| Compound | Symmetry | System | Method | Remark | Result |
|---|---|---|---|---|---|
| Ag2 Mn1 Pb1 Te4 | I-42m, No. 121 | - | DFT-PBEsol | - | bulk modulus B 44 GPa |
| Lu2 N1 | R-3m, No. 166 | using the Y2N cell parameters | r2SCAN+D3(BJ) | - | electronic density of states near the Fermi level (within about 0.2 eV) 0.764 states/eV per atom |
| ordered BaSn0.5Ge0.5O3 | P21, No. 4 | - | MACE-MPA-0 (machine-learned potential) | - | vt (polycrystal) 2.163 km/s; Debye temperature from elastic constants 272.4 K |
| As1 Ca1 Cl1 Mg1 | R-3m, No. 166 | under 3 GPa | rVV10 | - | volume 23.1 Å3/atom |
| Se2 Te1 Zn3 | P3m1, No. 156 | - | DFT-r2SCAN | - | orientationally averaged effective hole mass (harmonic average) 0.272 m0 |
| Ag2 Pb1 Te4 Zn1 | I-42m, No. 121 | under 3 GPa | DFT-HSE06 | - | electronic density of states near the Fermi level (within about 0.2 eV) 0.074 states/eV per atom |
| ordered Mo0.5W0.5Al2 | Cmmm, No. 65 | - | DFT-PBEsol | - | volume 15.1 Å3/atom |
| C1 Ga1 Nb2 | R-3m, No. 166 | - | DFT-PBEsol | - | heat of formation -0.54 eV atom⁻¹ |
| Bi1 Na2 S4 Sc1 | P2/m, No. 10 | - | MACE-MPA-0 (machine-learned potential) | - | Hill-averaged shear modulus GH 25.77 GPa; polycrystalline Young's modulus (Hill) 64.61 GPa; VRH Poisson's ratio 0.254; isotropic aggregate VP 4.458 km/s; vt (polycrystal) 2.562 km/s; Debye temperature from elastic constants 299.5 K |
| ZrGeO4 | Cmmm | +1.5% biaxial strain in the (001) plane | SG4 | - | energy relative to the unstrained structure 5.132 meV/atom; average in-plane stress (σxx + σyy)/2 (tensile > 0) 5.168 GPa |
| Ba3 Bi2 O1 Sr1 | Immm, No. 71 | - | MACE-MPA-0 (machine-learned potential) | - | Hill-averaged shear modulus GH 19.76 GPa; polycrystalline Young's modulus (Hill) 48.93 GPa; highest zone-center phonon frequency of the computed cell 185.0 1/cm; VRH Poisson's ratio 0.238; isotropic aggregate VP 3.081 km/s; vt (polycrystal) 1.806 km/s |
| Li1 Lu1 Ni1 Sn1 | F-43m, No. 216 | under biaxial strain of -2% in the (001) plane | DFT-PBEsol | without LO-TO splitting | highest phonon wavenumber at q = 0 (without LO–TO splitting) 402 1/cm |